{"compound": "galena (PbS)", "space_group": "Fm-3m", "system": "B on Pb's site", "method": "r2SCAN+rVV10", "d_NN(B–S) at q = +1 [Å]": 1.82, "displacement of B from the lattice site in charge state +1 [Å]": 1.39}